## amorphous InGaZnO4 (cooled at 3 K/ps), O atom (bonded to 2 Ga and 2 Zn at 1.86 to 2.10 Å), defect-free, quenched sample 5
r2SCAN with semicore states results
remark: such values missed their lab check; a learned potential made the glass
electric quadrupole coupling constant C_Q of the O-17 nucleus: 3.47 MHz